Task: estimate the DD-r2SCAN result for the selenium-vacancy pair (Se_As–V_As) in ZB gallium arsenide (total spin moment of 1 μB in the +1 charge state and 0 μB in the 0 charge state) (remark: one charge is never the lowest (negative U); one vibration describes it poorly; such values missed their lab check).
Answer: effective phonon energy (charge +1, along the +1/0 configuration coordinate) 9 meV, Huang Rhys factor (charge 0, from the geometry of charge +1) 34, effective phonon energy (charge 0, along the +1/0 configuration coordinate) 10 meV and emission width at 0 K (electron capture at charge +1) 0.06 eV

Task: estimate the harmonic transition-state theory on optB88-vdW//rev-vdW-DF2 result for the reaction Si₂Cl₆* → 2 SiCl₃* on Si-terminated NbSi₂(10-12) precovered with 7.8 Cl per nm² (A = 1.53 nm²) (remark: the same calculation in rev-vdW-DF2 missed its lab check on clean surfaces' barriers; the surface itself rearranges; counts from the reactant's rearranged layer; the top may be too high, as its layer is in a higher form than the reactant's; only an estimate, as no saddle converged; may be too fast, as any rise to the separated fragments isn't counted).
Answer: log10 of the reaction probability per collision from the gas (300 °C, if the layer doesn't block it) -33.5

Q: What does HSE06 on r2SCAN geometries give for a Zn atom (neighbours O at 1.92, 1.94 and 1.98 Å; H at 1.79 Å; nearest metal Ga at 2.89 Å; 1.79 Å from the defect) at an O vacancy holding one H (charge -1; as H on metal; the missing O was bonded to 1 In, 1 Ga and 1 Zn; nearest metals Ga at 1.5 Å, In at 1.8 Å, Zn at 2.3 Å, In at 3.4 Å and Ga at 3.6 Å) in amorphous In-Ga-Zn oxide (In:Ga:Zn = 1:4:1) (remark: such values missed their lab check; a learned potential made the glass; metals trap two of the electrons, and in HSE06 such forms are almost never as stable as charge +1)?
A: The quadrupole coupling C_Q of ⁶⁷Zn is 33.6 MHz and the field-gradient asymmetry η is 0.28.

Q: What does PBEsol + harmonic transition-state theory on rescaled r2SCAN geometries and vibrations give for Pᵢ migration in tantalum carbide (No. 225) (P replacing C at rest, the C atom kicked out, gas reference PH₃ and H₂ at 1 bar each, dilute, no compounds formed) (remark: not checked against measurements; the small cell strains the interstitial, raising its energy; the small cell strains the saddle, raising its energy; reaching this path from the most stable site may cost more)?
A: The log10 of the permeability in atoms/(m s) (100 °C) is -108.4, the log10 of the permeability in atoms/(m s) (400 °C) is -49.9 and the log10 of the permeability in atoms/(m s) (800 °C) is -22.7.

Task: estimate the ωB97M-V/SMD//B3LYP-D4 result for the intermediate in the aqueous cleavage of the Si-C bond of SiF3-CH2NH2 (a cluster model of a low-k film, as made or after a plasma) by acid hydrolysis with H3O⁺ (3 further explicit waters, etchant at 1 mol/L, associative path; at this point: adduct).
Answer: Si-C Wiberg bond order (bond to the leaving group) 0.68, intrinsic atomic orbital charge on the central Si 1.89 e and intrinsic atomic orbital charge on the leaving C -0.56 e

Q: What does PBE0-D3(BJ)//ωB97X-D3(BJ) give for the gas-phase dissociative ionization e⁻ + MnCp(CO)2(PF3) → Mn(CO)2(PF3)⁺ + Cp + 2 e⁻ (remark: not checked against measurements; the double hybrid and the other functionals disagree)?
A: The thermochemical threshold energy at 0 K is 11.19 eV.

Task: estimate the PBE0-D3(BJ)/SMD//B3LYP-D4 result for Ge–Si scission in SiGe by F⁻(aq) with NH₄⁺(aq) (cluster model: GeH(SiH₃)(OH)-SiH₃) (3 more waters included explicitly, 1 mol dm⁻³ etchant with its components already associated, proceeds directly with no adduct) (remark: this method missed its lab check).
Answer: Gibbs energy of the reactant complex relative to the separated reactants (25 °C) 21.3 kJ/mol, Gibbs energy of the intermediate relative to the separated reactants (with the bond broken and a new group on the center, 25 °C) 132.1 kJ/mol, Gibbs energy of the second transition state relative to the separated reactants (H transfer, 25 °C) 131.1 kJ/mol and Gibbs energy of the product complex relative to the separated reactants (25 °C) 35.9 kJ/mol

Q: What does LAK ΔSCF on r2SCAN geometries give for an O atom (neighbours Ga at 1.84 Å (which has 4 O), Ga at 1.90 Å (4 O), Ga at 1.90 Å (5 O)) in amorphous oxide of Ga and Zn in the atomic ratio 2:1 (pristine structure from quench run 7) (remark: not checked against measurements; a learned potential made the glass)?
A: The core-level O 1s binding-energy shift (relative to its element's mean in the defect-free film) is 0.36 eV.

Q: What does harmonic transition-state theory on optB88-vdW//rev-vdW-DF2 give for the reaction SiCl4* → SiCl3* + Cl* on Si-terminated PtSi(011) (axes b < a < c) precovered with 5.1 Cl per nm² (A = 1.58 nm²) (remark: the same calculation in rev-vdW-DF2 missed its lab check on clean surfaces' barriers; the surface itself rearranges; the layer rearranges into a higher form than its reference, and a lower one may exist; the barrier may be too high, as the path starts above the reactants' lowest state)?
A: The log10 of the backward rate constant in s⁻¹ (300 °C, per site at unit coverages) is 5.6.

Task: estimate the dielectric-dependent r2SCAN hybrid on r2SCAN geometries result for interstitial Na at the Te core of the Frank partial of interstitial type in cadmium telluride (No. 216) ((111) stacking fault bounded by a 1/3⟨111⟩ partial running along ⟨110⟩, minimum-energy core found, linear defect density 1 per 18.5 Å) (remark: the same calculation in r2SCAN missed its lab check in Si; the clean core has a lower form, which was corrected for; includes the potential of a charged line, which depends on the cell).
Answer: binding energy to the dislocation (positive if they attract, charge +1) 0.94 eV

Q: What does harmonic transition-state theory on rev-vdW-DF2 give for the reaction Mo((CH3)3CN)2Cl2* → Mo((CH3)3CN)2Cl* + Cl* on Mo(110) precovered with 11.4 Si per nm² (1.75 nm² cell) (remark: this method missed its lab check on clean surfaces' barriers; the surface itself rearranges; an adsorbed state may be short-lived; may be too fast, as any rise to the separated fragments isn't counted)?
A: The log10 of the forward rate constant in s⁻¹ (200 °C) is 9.9, the log10 of the forward rate constant in s⁻¹ (300 °C) is 10.4 and the log10 of the forward rate constant in s⁻¹ (400 °C) is 10.8.

Task: estimate the rev-vdW-DF2 result for SiH₃Cl* → SiH₃* + Cl* over Si-terminated TaSi₂(10-12) in the presence of 3.9 N(CH₃)₂ per nm² (A = 1.53 nm²) (remark: not checked against measurements; a pose with a barely broken bond is lower; an adsorbed state may be short-lived; the surface itself rearranges; the layer rearranges into a higher form than its reference, and a lower one may exist).
Answer: reaction energy (each species adsorbed separately) -0.51 eV

Task: estimate the HSE06 on r2SCAN geometries result for an O atom (bonded to 2 In and 1 Ga at 1.85 to 2.14 Å) in amorphous In-Ga-Zn oxide (In:Ga:Zn = 2:3:1) (defect-free, quenched sample 4) (remark: such values missed their lab check; a learned potential made the glass).
Answer: quadrupole coupling C_Q of ¹⁷O 4.92 MHz

Q: What does r2SCAN molecular dynamics give for the recoil ejection of F from the surface of reconstructed bare monoclinic HfO₂(001) with O then replaced by 2 F at 8.5 per nm² (16.88 eV F recoil perpendicular to and away from the surface, site 2.54 Å below the outermost atom, 3 F–Hf surface bonds, cell area 1.06 nm², 0 K, one run)?
A: The force pulling the F back (at 45.11 fs) is 1.13 eV/Å, the force pulling the F back (at 58.26 fs) is 0.62 eV/Å, the force pulling the F back (at 72.76 fs) is 0.23 eV/Å and the force pulling the F back (at 88.09 fs) is 0.10 eV/Å.

Q: What does LAK with a full core hole on r2SCAN geometries give for an O atom (neighbours In at 2.17 Å (which has 5 O), In at 2.18 Å (4 O), In at 2.26 Å (6 O), In at 2.30 Å (6 O); 3.77 Å from the defect) at an O vacancy (charge 0; the missing O was bonded to 2 In and 1 Zn; nearest metals In at 1.5 Å, In at 1.9 Å, Zn at 2.1 Å, Zn at 3.6 Å and In at 3.6 Å) in amorphous In-Zn oxide (In:Zn = 2:1) (1 eV broadening, energy scale calibrated to ZnO's measured peak) (remark: such values missed their lab check; a learned potential made the glass; includes a lasting rearrangement of the glass)?
A: The onset of the O K-edge absorption (where the cross-section reaches 0.25 Mb) is 531.44 eV, the centroid of the O K-edge absorption (over 528 to 548 eV) is 537.95 eV, the peak energy of the O K-edge absorption (1st of 2 peaks) is 533.3 eV and the peak energy of the O K-edge absorption (2nd of 2 peaks) is 538.8 eV.

Task: estimate the RPBE result for Cl at the Σ13 (31-40)[0001] symmetric tilt grain boundary in hcp Ru (one solute atom per 0.83 nm²) (remark: only its sign in r2SCAN was checked against measurements; the host has moments that may be an artifact).
Answer: Rice-Wang change in the work of separation per solute atom (negative if embrittling) (solute at its most stable site on either fracture surface) -4.54 eV

Task: estimate the r2SCAN+rVV10 result for one V atom on free-standing monolayer 1H-MoTe2 with O in place of one Te of the upper face (remark: this method missed its lab check).
Answer: binding energy (at its deepest site, against the free atom, positive if bound) 3.69 eV, energy relative to the free atom (at the transition state for passing through) -1.17 eV, energy relative to bulk V (at its deepest site) 1.22 eV, energy relative to bulk V (at the transition state for passing through) 3.74 eV, energy relative to an adatom on the pristine sheet (at its deepest site) -1.84 eV and energy relative to an adatom on the pristine sheet (at the transition state for passing through) 0.68 eV

Q: What does DD-r2SCAN give for a substitutional scandium atom in cubic diamond (carbon) (total spin moment of 1 μB in the 0 charge state and 0 μB in the -1 charge state) (remark: a lower electronic state was found; such values missed their lab check)?
A: The vertical emission energy if radiative (electron capture at charge 0) is 3.00 eV, the vertical photoionization energy (electron release from charge -1) is 3.97 eV, the vertical emission energy if radiative (hole capture at charge -1) is 1.62 eV and the vertical photoionization energy (hole release from charge 0) is 2.59 eV.

Q: What does harmonic transition-state theory on RPBE//rev-vdW-DF2 give for the reaction Ru(dmbd)(CO)3* → Ru(CO)3* + dmbd* on Al-terminated RuAl(100) precovered with 14.9 Al per nm² (1.61 nm² cell, dmbd: 2,3-dimethylbutadiene) (remark: the barrier may be far too high, as the path may not begin at the reactant's lowest pose; the layer is metastable; only an estimate, as no saddle converged; may be too fast, as any rise to the separated fragments isn't counted; further bonds break past the saddle)?
A: The log10 of the reaction probability per collision from the gas (300 °C) is -16.6.

Task: estimate the RPBE//rev-vdW-DF2 result for the reaction SiH3CH3* → SiH2CH3* + H* on Ni/Si-terminated NiSi(111) precovered with 1.9 acac per nm² (1.54 nm² cell, acac: acetylacetonate) (remark: not checked against measurements).
Answer: reaction energy (each species adsorbed separately) -0.86 eV

Q: What does HSE06 on r2SCAN geometries give for InSb (F-43m) with Te on 6.25% of the Sb sites (9.0×10²⁰ cm⁻³) (periodic array of neutral dopants, at the undoped r2SCAN+rVV10 lattice, no spin-orbit coupling) (remark: this method missed its lab check; the sampled k-points may miss some valleys)?
A: The rise of the absorption edge (undoped host with as many electrons in jellium) is 1.192 eV, the optical effective mass (undoped host with as many electrons in jellium) is 0.199 m_e and the unscreened plasma energy (undoped host with as many electrons in jellium) is 2.50 eV.

Q: What does r2SCAN give for Sn at the Σ7 (321)[-111] symmetric tilt grain boundary in fcc Rh (one solute atom per 0.81 nm²) (remark: not checked against measurements; the host has moments that may be an artifact)?
A: The free-surface segregation energy from a substitutional site in bulk Rh (negative if bound) (solute at its most stable site on either fracture surface) is -1.84 eV.

Q: What does r2SCAN give for a Zn atom (bonded to 4 O; 3.61 Å from the defect) at an O vacancy holding one H (charge -1; as H on metal; the missing O was bonded to 1 In and 3 Zn; nearest metals Zn at 1.9 Å, Zn at 2.0 Å, Zn at 2.1 Å, In at 2.2 Å and Zn at 3.1 Å) in amorphous oxide of In and Zn in the atomic ratio 1:3 (remark: such values missed their lab check; a learned potential made the glass; it may ionize in a larger cell; metals trap two of the electrons, and in HSE06 such forms are almost never as stable as charge +1)?
A: The quadrupole coupling C_Q of ⁶⁷Zn is -17.0 MHz and the field-gradient asymmetry η is 0.47.

Q: What does r2SCAN+rVV10 give for La in place of Hf paired with a vacancy of O at the 180° domain wall on (100) in polar orthorhombic (Pca21) HfO2 (with the tetragonal pattern reversed and the polar layers in register, charge +1, defect at (0, 0, 0) and (-0.25, -0.25, 0.25) of the non-polar parent's cell, 3-fold O site, one defect per 51 Å² of wall, wall moving with oxygen crossing the cation plane) (remark: not checked against measurements)?
A: The barrier for the same area of wall without the defect is 0.097 eV.

Q: What does r2SCAN molecular dynamics give for one impact of a neutral 50 eV Ar atom on (101) α-cristobalite SiO₂ with an OCH₃ density of 4.9 nm⁻² (incident along the normal, on a line that passes 2.00 Å from H 1.9 Å above the top and 1.51 Å from H 0.6 Å above the top, slab at 0 K, at the moment of the greatest force on the projectile) (remark: one trajectory, not a mean)?
A: The force on the projectile is 55.9 eV/Å, the distance from the projectile to the nearest Si atom is 1.47 Å and the kinetic energy of the projectile is 5.68 eV.

Q: What does LC-ωPBE-D3(BJ)/SMD//B3LYP-D4 give for Si-Si bond cleavage in SiH(SiH₃)F-SiH₃ (a cluster model of silicon) by NH₂O⁻ in aqueous solution (3 additional explicit H₂O, etchant at 1 mol L⁻¹, associative reaction path) (remark: this method missed its lab check)?
A: The Gibbs energy barrier at 25 °C (largest rise from the reactants or any minimum reached first) is 73.5 kJ/mol and the log10 of the Eyring rate per bond in s⁻¹ (25 °C, 1 mol/L of etchant) is -0.1.

Q: What does r2SCAN with half a core hole give for an O atom (neighbours Ga at 1.86 Å (which has 4 O), In at 2.25 Å (5 O), In at 2.35 Å (6 O), In at 2.41 Å (6 O); 2.4 Å from the defect) at an O vacancy (charge 0; the missing O was bonded to 1 In and 2 Ga; nearest metals Ga at 1.7 Å, Ga at 2.0 Å, In at 2.4 Å, In at 2.9 Å and Ga at 3.7 Å) in amorphous oxide of In and Ga in the atomic ratio 2:1 (1 eV smearing, energy calibration from the experimental ZnO peak position) (remark: not checked against measurements; a learned potential made the glass; it may ionize in a larger cell)?
A: The peak cross-section of the O K-edge absorption (1st of 3 peaks) is 1.52 Mb, the peak cross-section of the O K-edge absorption (2nd of 3 peaks) is 0.85 Mb and the peak cross-section of the O K-edge absorption (3rd of 3 peaks) is 0.50 Mb.

Q: What does ωB97M-V/SMD//B3LYP-D4 give for the intermediate in the aqueous cleavage of the Si-O bond of Si(OH)3-OGe(OH)3 (a cluster model of SiGe's oxide) by water (helped by NH3) (3 further explicit waters, etchant at 1 mol/L, associative path; at this point: adduct)?
A: The Si-O Wiberg bond order (bond to the leaving group) is 0.50, the intrinsic atomic orbital charge on the central Si is 1.86 e and the intrinsic atomic orbital charge on the leaving O is -0.97 e.

Task: estimate the RPBE result for OH on the bare TiC(100) surface (coverage 0.82 per nm², reacted: split into O (on C and Ti) and H (on C), 1 O-H bond opened) (remark: the same calculation in r2SCAN+rVV10 missed its lab check; other products may be lower).
Answer: reactive adsorption energy from the gas (negative if exothermic) -3.10 eV

Q: What does PBEsol give for Au_2 cluster on the clean RuO₂(110) surface (lowest-energy isomer identified, without surface reaction) (remark: the same calculation in r2SCAN+rVV10 missed its lab check; the slab's magnetism may be an artefact)?
A: The binding energy per atom against isolated adatoms (positive if bound) is 0.84 eV, the energy to detach one atom as an isolated adatom is 1.67 eV, the energy per atom relative to the bulk metal is 1.02 eV and the binding energy per atom against free atoms (positive if bound) is 2.72 eV.

Task: estimate the rev-vdW-DF2 result for SiH₂I₂* → SiH₂I* + I* on Co/Si-terminated CoSi(100) with 1.9 Cp/nm² preadsorbed (A = 1.56 nm²) (remark: not checked against measurements; it may split as it lands).
Answer: reaction energy (each species adsorbed separately) -0.47 eV

Task: estimate the LC-ωPBE result for a near-interface Ge dangling bond backed by three O, GeO₂ on Ge(001) (3.7 Å into the amorphous GeO2 from interface 2, total charge 0, reaction: Ge• + HF → Ge-F + H) (remark: one path at one site in one model; the path isn't fully converged; not checked against measurements).
Answer: energy of the transition state relative to the neutral dangling bond alone and HF in the gas 1.47 eV